First-principles data

| Compound | Space group | System | Theory | Remark | Result |
|---|---|---|---|---|---|
| AgLaNiSi₂ | P4/nmm, #129 | (100) surface, thickness t = 6.3 Å | vdW-DF3-opt1 | doubtful | near-Fermi-level density of states (DOS, window half-width ≈ 0.2 eV) 0.754 states/eV per atom |
| Al₅B₂₀C₂N₂₃ | P1, #1 | intermediate pair | DFT (r2SCAN) | - | lattice constant a 6.472 Å; b 8.036 Å; unit cell dimension c 8.076 Å; shortest C–C distance 3.151 Å |
| AuBa₂Ca | P4/mmm, #123 | Cu on the Au site, 1 out of 8 | PET-OMat-S (machine-learned potential) | - | substitutional energy 1.56 eV |
| NbPt12Al3 | P4/mmm | - | optB88-vdW | - | near-Fermi-level density of states (DOS, window half-width ≈ 0.4 eV) 0.461 states/eV per atom |
| Zr2TiNi4Sb4 | I-42m | neutral Ti-on-Zr antisite, 33-atom cell | DFT (r2SCAN) | - | average outward breathing displacement of the defect's nearest neighbours -0.060 Å; maximum host-atom displacement 0.068 Å |
| AlClH₄Na₂O₄ | P4/nmm, #129 | - | TM | - | calculated widest DOS gap near the Fermi level E_F 4.563 eV; calculated occupied-unoccupied gap 4.563 eV |
| Pb₃Ru₂Sn | Fmm2, #42 | - | DFT (r2SCAN) | - | compression modulus 108 GPa |
| CaHPZn | R3̄m, #166 | - | DFT-PBEsol | - | heat of formation -0.73 eV per atom |